Zn6S2Te3Se (space group #1), at a pressure of 2 GPa
functional: DFT-PBEsol
orientationally averaged effective hole mass (harmonic average): 0.267 m_e